When CrB-type YGe (-1.2% uniaxial strain parallel to [100]) is calculated with DFT-PBEsol (remark: without LO-TO splitting), the maximum zone-center phonon frequency (no LO-TO splitting) is 213 cm-1.

We ran PET-OMat-S (machine-learned potential) on MgZrIrIn [F-43m] (+3% biaxial strain in the (001) plane, other dimensions held) (remark: without LO-TO splitting) and found that its maximum zone-center phonon frequency (no LO-TO splitting) is 258 cm-1.